First-principles data

Compound; Symmetry; Theory; Remark; Formation energy [eV/atom]
ordered Nb₀.₈Ta₀.₂N; R3̄m, rhombohedral; AM05; doubtful: it includes the strain energy of another functional's geometry; -1.26